antipolar Pbca phase of HfO$_2$ with Y and P substituted on 9.38% and 9.38% of the cation sites, respectively, fully relaxed Hf$_{26}$Y$_3$P$_3$O$_{64}$ supercell, one special quasi-random structure; r2SCAN+rVV10; ECN of Y 6.6; d$_{mean}$(Y), bond length 2.287 angstrom; ECN of Hf 6.4; d$_{mean}$(Hf), bond length 2.118 angstrom; ECN of P 4.0; d$_{mean}$(P), bond length 1.555 angstrom
antipolar orthorhombic Hf$_{0.5}$Zr$_{0.5}$O$_2$ (Pbca) with 12.5% of the cations replaced by Y and 6.25% of the anions by F, fully relaxed Hf$_{14}$Zr$_{14}$Y$_4$O$_{60}$F$_4$ supercell, one special quasi-random structure; r2SCAN+rVV10; ECN of Y 6.9; d$_{mean}$(Y), bond length 2.257 angstrom; ECN of Hf 6.8; d$_{mean}$(Hf), bond length 2.135 angstrom; ECN of Zr 6.8; d$_{mean}$(Zr), bond length 2.150 angstrom